Calculated properties

At the DD-RSH-CAM level, a Mo_Zn center in ordered inverse spinel Zn2SnO4 (space group P4_122, #91) (on the 4a site with 6 O neighbours at a mean 2.13 Å) shows a distance from the Mo atom to its nearest neighbour, O (charge +1) of 2.09 Å and a displacement of the Mo atom from the lattice site (charge +1) of 0.08 Å.